Computed values

ordered Hf0.5Zr0.5O2 (P2_1/m, No. 11), (010) surface, film thickness 5.4 Å by PBE -> mean distance to the nearest neighbour 2.017 Å, distance between the film's outermost nuclei 5.090 Å, shortest distance between two atoms 1.935 Å
α-calcium, (110) surface, film thickness 9.8 Å by PBE -> mean distance to the nearest neighbour 3.860 Å, distance between the film's outermost nuclei 7.701 Å, shortest distance between two atoms 3.851 Å